Crystal, Space group, System, Method, Remark, "Shortest K–N bond length, q = -2 [angstrom]", Potassium displacement from the lattice site in the -2 charge state [angstrom]
Al7BN8, Cm, "K on Al's site, an ordered alloy, on the 4b site with 4 N neighbours at a mean 1.90 Å", HSE06, this charge state isn't settled, 2.34, 0.30